Computed values

a free-standing (101) film of 8 cation layers cut from polar orthorhombic (Pca21) HfO2, polar axis c, with 3 × (O replaced by 2 F) on each face per 36 Å² cell
functional: r2SCAN+rVV10
remark: not checked against measurements; it may have no barrier to the lower form; only metastable
mean bond length of F bound to 2 cations (inside the film): 2.15 Å
mean Bader charge of F bound to 2 cations (inside the film): -0.80 e